Simulation summary

At the HSE06 level, the (110) surface of cubic ZrCu2Zn [Fm-3m, #225] (10.8 Å slab) (remark: doubtful: it includes the strain energy of another functional's geometry) shows a surface energy γ of 1.79 J/m².